{"formula": "Ba2Nb2O7", "sg": "No. 36", "xc": "r2SCAN", "frequency of the most intense Raman mode [cm^-1]": 95, "percent of the area under the Raman spectrum due to the strongest band": 10, "Raman efficiency of the strongest peak [×10⁻⁹ per cm per sr]": 230, "sum of the scattering efficiencies of all Raman lines [×10⁻⁹ per cm per sr]": 2300, "average ion-clamped dielectric constant": 4.41}
{"formula": "AlCr2MnSe6", "sg": "No. 146", "case": "absolute temperature 600 K", "xc": "r2SCAN", "remark": "metallic, and in good metals electrons carry most of the heat; the lattice part leaves out scattering by electrons, so may be too high", "κ_L along a [W/m·K]": 2.1, "κ_lat (b axis) [W/m·K]": 2.1, "κ_L along c [W/m·K]": 2.7}
{"formula": "BiCFO3", "sg": "No. 189", "xc": "r2SCAN", "remark": "has imaginary modes; without LO-TO splitting", "highest-frequency Γ mode without LO–TO splitting [cm^-1]": 1441}
{"formula": "F7InSr2", "sg": "No. 14", "case": "absolute temperature 300 K", "xc": "r2SCAN", "Λ_median of heat-carrying phonons [nm]": 14, "median speed of heat-carrying phonons [km/s]": 2.6, "median phonon scattering time for heat-carrying modes [ps]": 4.5}
{"formula": "O5SiY2", "sg": "No. 14", "xc": "r2SCAN", "fixed-lattice dE_VBM/dT at room temperature [meV/K]": 0.53, "fixed-lattice zero-point renormalisation of the valence band edge [meV]": 399, "VBM renormalization at room temperature without thermal expansion [meV]": 482}
{"formula": "Ga3Ru", "sg": "No. 136", "xc": "r2SCAN", "frequency of the strongest IR mode [cm^-1]": 315, "maximum IR mode intensity [km/mol]": 709, "total infrared intensity [km/mol]": 2499, "largest ω_LO among the polar modes [cm^-1]": 345}
{"formula": "Be3ClLi4O12P3 sodalite", "case": "absolute temperature 300 K", "xc": "r2SCAN", "ω at 50% κ_ph accumulation (100 nm grains) [cm^-1]": 87, "ω at 90% κ_ph accumulation (100 nm grains) [cm^-1]": 229}
{"formula": "AuHf", "sg": "No. 129", "xc": "r2SCAN", "pressure dependence ∂ν_i/∂P of the highest-frequency vibration [cm-1/GPa]": 1.6, "−d ln ω_max/d ln V": 1.40, "smallest Gruneisen parameter of phonon modes at 50 cm-1 and above": 1.4, "K_0 [GPa]": 152}
{"formula": "Ba3Sb2", "sg": "No. 164", "case": "absolute temperature 600 K", "xc": "r2SCAN+rVV10", "κ_lat [W/m·K]": 0.60, "isotopically pure κ_ph [W/m·K]": 0.60, "κ_L at 100 nm grain size [W/m·K]": 0.51, "thermal diffusivity of the lattice [mm²/s]": 0.63, "isochoric heat capacity per unit volume [MJ/(m³ K)]": 0.94, "heat-capacity-weighted anharmonic linewidth-to-frequency ratio in percent": 7.4}
{"formula": "Lu2S3", "sg": "R-3c", "case": "at 600 K", "xc": "r2SCAN", "phonon frequency below which 50% of the heat is carried [cm^-1]": 36, "phonon frequency below which 90% of the heat is carried [cm^-1]": 100}
{"formula": "Heusler DyPd2Sn", "xc": "r2SCAN", "Δ_SC (no 4f moments) [meV]": 1.1, "superconducting gap spread without 4f moments [%]": 47, "London penetration depth λ_L without 4f magnetic moments [nm]": 70, "superconducting coherence length without 4f magnetic moments [nm]": 44, "phonon-enhanced Sommerfeld coefficient [mJ/(K² mol of formula units)]": 11, "total density of states at E_F (spin up + spin down) [per eV per atom]": 0.46}
{"formula": "BaO6TeTi", "sg": "No. 149", "case": "absolute temperature 300 K", "xc": "r2SCAN", "κ_lat [W/m·K]": 5.1, "isotopically pure κ_ph [W/m·K]": 5.1, "κ_L at 100 nm grain size [W/m·K]": 3.7, "thermal diffusivity of the lattice [mm²/s]": 2.5, "isochoric heat capacity per unit volume [MJ/(m³ K)]": 2.04, "heat-capacity-weighted anharmonic linewidth-to-frequency ratio in percent": 1.7}
{"formula": "Ga2MgSe4", "sg": "No. 82", "case": "absolute temperature 600 K", "xc": "r2SCAN+rVV10", "Λ_median of heat-carrying phonons [nm]": 38, "median speed of heat-carrying phonons [km/s]": 2.1, "median phonon scattering time for heat-carrying modes [ps]": 16}
{"formula": "LiCeO2", "sg": "P21/c", "xc": "r2SCAN+U", "rms displacement of O along the a axis at 298 K [Å]": 0.084, "rms displacement of O along the b axis at 298 K [Å]": 0.084, "root-mean-square displacement of oxygen along the c axis at 298 K [Å]": 0.088}
{"formula": "In4P4SZn", "sg": "No. 160", "case": "absolute temperature 600 K", "xc": "r2SCAN+rVV10", "ω at 50% κ_ph accumulation (100 nm grains) [cm^-1]": 56, "ω at 90% κ_ph accumulation (100 nm grains) [cm^-1]": 104}
{"formula": "InAl2CrS6", "sg": "C2/c", "case": "at 300 K", "xc": "r2SCAN", "Λ_median of heat-carrying phonons [nm]": 100, "median speed of heat-carrying phonons [km/s]": 3.2, "median phonon scattering time for heat-carrying modes [ps]": 31}
{"formula": "CaS4Y2", "sg": "No. 62", "case": "absolute temperature 600 K", "xc": "r2SCAN", "κ_lat [W/m·K]": 1.8, "isotopically pure κ_ph [W/m·K]": 1.9, "κ_L at 100 nm grain size [W/m·K]": 1.5, "thermal diffusivity of the lattice [mm²/s]": 1.1, "isochoric heat capacity per unit volume [MJ/(m³ K)]": 1.71, "heat-capacity-weighted anharmonic linewidth-to-frequency ratio in percent": 3.4}
{"formula": "AlMoO8Sr4", "sg": "No. 65", "xc": "r2SCAN+U", "formation energy per atom [eV per atom]": -3.0}
{"formula": "AsBaO6Pt", "sg": "No. 149", "xc": "r2SCAN", "remark": "may be too low, without LO-TO splitting", "highest lattice vibrational frequency [cm^-1]": 704}
{"formula": "AgO8S2Sc", "sg": "No. 12", "case": "electron transport", "xc": "r2SCAN + spin-orbit coupling", "S at carrier concentration 1e+18 cm⁻³ and T = 600 K [uV/K]": -752, "S at carrier concentration 1e+19 cm⁻³ and T = 600 K [uV/K]": -554, "S at carrier concentration 1e+20 cm⁻³ and T = 600 K [uV/K]": -356, "S at carrier concentration 1e+21 cm⁻³ and T = 600 K [uV/K]": -165}
{"formula": "CaLa2O6Pd", "sg": "No. 14", "xc": "r2SCAN", "vibrational contribution to the free energy at 50 K [meV/atom]": 57, "vibrational contribution to the free energy at 100 K [meV/atom]": 55, "vibrational contribution to the free energy at 200 K [meV/atom]": 45, "vibrational contribution to the free energy at 298 K [meV/atom]": 26, "vibrational contribution to the free energy at 600 K [meV/atom]": -70, "vibrational contribution to the free energy at 1000 K [meV/atom]": -254}
{"formula": "BiSiTe3", "sg": "No. 148", "case": "absolute temperature 600 K", "xc": "r2SCAN+rVV10", "κ_L along a in a single 100 nm grain [W/m·K]": 1.0, "b-axis lattice thermal conductivity of a single 100 nm grain [W/m·K]": 1.0, "c-axis κ_ph within one 100 nm crystallite [W/m·K]": 0.29}
{"formula": "beta-AlCaF5", "xc": "r2SCAN", "highest lattice vibrational frequency [cm^-1]": 765, "zone-center wavenumber ν_LO of the highest longitudinal mode [cm^-1]": 765, "mean phonon frequency [cm^-1]": 325, "Debye temperature θ_D from the average phonon frequency [K]": 623, "largest phonon DOS gap [cm^-1]": 29, "energy of zero-point lattice vibrations [meV/atom]": 60.4}
{"formula": "MnSb2O6", "sg": "P-31m", "case": "at 300 K", "xc": "r2SCAN+U", "ω at 50% κ_ph accumulation (100 nm grains) [cm^-1]": 96, "ω at 90% κ_ph accumulation (100 nm grains) [cm^-1]": 313}